Calculated properties

| compound | space group | theory | mean interatomic distance between sulfur and its 6 nearest neighbouring atoms [Å] |
|---|---|---|---|
| orthorhombic Pb₄SnSeTeS₃ | #44 | DFT (PBE) | 3.049 |